Calculated properties

1. CdLaOP (R-3m): sX-LDA calculated band-gap energy 1.77 eV
2. C₁₂H₁₂S₄ (P2₁/c), at 1 GPa: optB88-vdW hole effective mass (harmonic mean over directions) 0.807 m_e
3. HfNb₂P (Cmcm): r2SCAN unit cell dimension a 3.505 Å, length of lattice vector b 9.892 Å, c 8.008 Å, crystallographic density D_x 9.457 g/cm^3, average distance from each atom to its closest neighbor 2.590 Å, shortest Nb nearest-neighbour distance 2.542 Å
4. Sb₂Se₂Te (R-3m), ε_[11-20] = -2%, uniaxial: MACE-MPA-0+D3(BJ) (machine-learned potential) strain energy 1.370 meV/atom, uniaxial stress (tension positive) -0.789 GPa
5. BSe (R-3m), at 2 GPa: HSE06+D3 calculated band-gap energy 2.47 eV
6. Ni₂Pd (P-3m1): WC DOS within ~0.2 eV of E_F 1.641 states/eV per atom, average v_F 2.592 10⁵ m/s, spin polarization P close to the Fermi level -76.90 %, largest atomic spin magnetic moment 0.769 Bohr magnetons
7. C₂CaCoFe (I-4m2): RPA@r2SCAN ΔH_f 0.01 eV atom⁻¹
8. Ni₂O₇V₂ (C2/c), same cell size and shape as Zn₂V₂O₇: SOGGA net magnetization 0.36 μB per atom
9. As₂Cs₄KRb (P-6m2): PET-MAD-S 1.6 (machine-learned potential) Hill shear modulus 5.77 GPa, E_VRH 14.91 GPa, C11 19.37 GPa, C12 10.40 GPa, C13 6.11 GPa, C33 24.07 GPa
10. LiRhSnTi (F-43m): LDA calculated band-gap energy 1.02 eV
11. BeCd₅Te₆ (P3m1): PBEsol bulk modulus K 44 GPa
12. Al₂Ge₄La₂Sr (P1), Cm ordering: PBEsol V/N 22.8 Å³/atom
13. Fe₃SnTe₂ (P6₃/mmc): rVV10 C13 12.10 GPa, C33 52.04 GPa, C44 13.88 GPa, largest atomic spin magnetic moment 2.596 Bohr magnetons, polycrystalline Poisson's ratio ν (Hill average) 0.312
14. Ca₅Hg₅LiSn (Imm2): r2SCAN crystallographic density D_x 7.203 g/cm^3, average distance from each atom to its closest neighbor 3.131 Å, unit cell dimension a 5.196 Å, length of lattice vector b 15.68 Å, c 7.523 Å, mean radius of the first coordination shell around the mercury site 3.326 Å
15. As₃BiSb₂Sc₆ (C2/m): r2SCAN unit cell dimension a 17.67 Å, length of lattice vector b 4.007 Å, c 8.119 Å, crystallographic density D_x 5.650 g/cm^3, average distance from each atom to its closest neighbor 2.799 Å, lattice parameter β (conventional cell) 104.4 deg
16. Co₂NiSc₄Zn (R-3m), ε_[1-100] = +4.5%, uniaxial: PBEsol DOS within ~0.2 eV of E_F 0.711 states/eV per atom, strain energy 11.11 meV/atom, uniaxial stress (tension positive) 4.951 GPa
17. BiInTe₃ (R3m): r2SCAN+D4 calculated band-gap energy 0.37 eV
18. Ca₂Sn₄Sr (Immm): MACE-MPA-0 (machine-learned potential) (remark: without LO-TO splitting) highest phonon wavenumber at q = 0 (without LO–TO splitting) 159 cm⁻¹
19. Fe₃MnSi₄ (R3), biaxially strained by +0.8% in the (0001) plane: PBEsol DOS within ~0.2 eV of E_F 0.796 states/eV per atom, spin polarization P close to the Fermi level -21.35 %, strain energy 2.083 meV/atom, average in-plane stress (tensile positive) 3.908 GPa
20. Cu₄In₂ScTi (P4/mmm), ordered, space group P4/mmm, 33% unlike pairs: r2SCAN DOS within ~0.4 eV of E_F 0.592 states/eV per atom, ΔE relative to the P4/mmm ordered structure (100% unlike pairs) 172.3 meV/atom
21. InPd₃Sc₄ (R-3m): HSE06 calculated band-gap energy 0.00 eV
22. MgSn3O4 (I4mm): HSE06+D3(BJ) calculated band-gap energy 1.94 eV
23. VNiSi (Pnma), +1.5% shear strain between [001] and [100]: TASK calculated band-gap energy 0.00 eV
24. K₂PdS₂ (Pbam): PBEsol longitudinal wave velocity of the polycrystalline aggregate 4.077 km s⁻¹, transverse elastic wave velocity in the polycrystal 2.175 km s⁻¹, θ_D^el 251.1 K
25. C₂GeSi₄ (R3m): r2SCAN ΔH_f 0.32 eV atom⁻¹
26. AlTe (C2/m), same cell size and shape as GaTe: PBEsol+D3(BJ) conduction-band effective mass 0.26 m_e
27. CdPb₂S₃ (I4/mmm), biaxially strained by +0.5% in the (110) plane: SevenNet-0 (machine-learned potential) V/N 25.7 Å³/atom
28. Co₂Ge₃ (C2/c): PET-OMat-S (machine-learned potential) lowest zone-centre optic mode frequency (negative when imaginary) 81.63 cm⁻¹
29. Tl5AgO2Te (P4/mmm): PBEsol ΔH_f -0.24 eV atom⁻¹
30. Ni3RhPt2 (P3m1): r2SCAN net magnetization 0.63 μB per atom
31. As₄NbTaTi₄Zr₂ (Amm2): HSE06 DOS within ~0.4 eV of E_F 0.457 states/eV per atom
32. Cd₂In₃TiZn (C2/m): HSE06 DOS within ~0.2 eV of E_F 0.284 states/eV per atom